Computed values

F-decorated V_O near the interface between Al2O3 and cation-terminated In0.5Ga0.5As(001), 0.1 Å inside In0.5Ga0.5As from interface 1, the cation-terminated top In0.5Ga0.5As (001) surface capped by Al2O3 by r²SCAN (remark: one site in one model; one charge is only metastable; includes a wider rearrangement of the stack; the same calculation in HSE06 missed its lab check) -> (+1/0) charge transition level above the VBM of In0.5Ga0.5As 1.05 eV, (+1/-1) charge transition level above the VBM of In0.5Ga0.5As 0.82 eV, (0/-1) charge transition level above the VBM of In0.5Ga0.5As 0.60 eV